When Ni2AuCu (space group C2/m) is calculated with rev-vdW-DF2, the net magnetization is 0.19 μB per atom.

We ran optB86b-vdW on rhombohedral B2Ga3P3Sb2 (space group No. 160) (biaxially strained by +0.5% in the (0001) plane) and found that its density of states N(E) averaged over approximately E_F ± 0.2 eV is 0.111 states/eV per atom.